Calculated properties

aqueous [Ba(H3SiO4)(H2O)7]⁺, dodecahedral, singlet, ligand bound by 1 OH, protonated at O ×2 and coordinated O; ligand, in any protonation state: silicate by B3LYP-D4/C-PCM with 12 explicit outer waters => mean bond length from Ba to the ligand's OH 2.956 Å, mean bond length from Ba to water 2.856 Å, number of hydrogen bonds donated to the outer waters 13, number of hydrogen bonds accepted from the outer waters 6